Formula; Space group; System; Functional; Remark; Result; observed
CuCdCeO4; I4mm, no. 107; +1.5% uniaxial strain parallel to [110]; SevenNet-0 (machine-learned potential); -; volume 12.9 Å³ per atom; -
Cu2Co; P-3m1, no. 164; -; EAM (force field); -; "elastic constant C44 46.16 GPa; Poisson's ratio (Hill average) 0.316; longitudinal speed of sound in a polycrystal 4.838 km/s; transverse speed of sound in a polycrystal 2.509 km/s; elastic Debye temperature 369.4 K"; -
HgCdSSe; R3m, no. 160; -0.5% uniaxial strain parallel to [0001]; DFT-PBE; -; "energy relative to the unstrained cell 0.139 meV/atom; uniaxial stress, positive in tension -0.291 GPa"; -
Ir2Sr3S7; C2/m, no. 12; -; DFT-PBEsol; -; volume 20.8 Å³ per atom; -
Ta5W3; P2/m, no. 10; -; EAM (force field); -; "shear modulus (Hill average) 94.91 GPa; Young's modulus (Hill average) 250.1 GPa; Poisson's ratio (Hill average) 0.318; longitudinal speed of sound in a polycrystal 4.484 km/s; transverse speed of sound in a polycrystal 2.318 km/s; elastic Debye temperature 299.8 K"; -
SnCoRbF7; Cmcm, no. 63; -; PBE+U; -; volume 14.9 Å³ per atom; -
BiGaMn6; P-6m2, no. 187; -0.8% uniaxial strain parallel to [0001]; PET-OMat-S (machine-learned potential); -; volume 13.7 Å³ per atom; -
In4ZnHgO8; F-43m, no. 216; -; vdW-DF-cx; -; calculated band gap 0.54 eV; -
hafnium(IV) silicate; P-4m2, no. 115; -; DFT-PBEsol; -; mean electron effective mass 0.34 electron masses; -
Ca2FeNbO6; Amm2; -; DFT-PBE; -; formation energy -2.48 eV per atom; -
Tl2SbBi; P4/mmm, no. 123; -2% uniaxial strain parallel to [001]; DFT-PBE; -; "density of states within about 0.2 eV of the Fermi level 0.469 states/eV per atom; mean Fermi velocity 6.540 10⁵ m/s"; -
BAl5As6; Pmm2, no. 25; -; HSE06@PBE; -; calculated smallest direct gap 1.599 eV; -
ZnHgCd3S5; Cm, no. 8; -; MACE-MPA-0 (machine-learned potential); -; bulk modulus 53 GPa; -
Sb2SeTe2; R-3m, no. 166; in the Ga2SeTe2 lattice; DFT (LDA); doubtful; density of states within about 0.2 eV of the Fermi level 0.047 states/eV per atom; -
CaF2; Pnma; -1% uniaxial strain along [010]; DFT-PBEsol; -; calculated band gap 7.70 eV; unstrained CaF2 (fluorite, Fm-3m): band gap = 12.2 eV (low temperature)
Ga3AlCu4O8; P-3m1, no. 164; -; DFT-PBEsol; doubtful; hole mass (harmonic mean over directions) 1.768 m_e; -